Computed values

At the HSE06 + Boltzmann transport with a constant mean free path level, La4B4Cl5 (C2/m) (relaxed using the r2SCAN functional, b the shortest axis and a the longest) (remark: the same calculation in r2SCAN missed its lab check; may not be converged; so anisotropic that a polycrystal's value can lie far from the mean; numerically unsure, as it hardly conducts in one direction) shows a Hall carrier concentration n_H at 295 K (from the magnitude of the mean R_H) of 0.0435 ×10²² cm⁻³.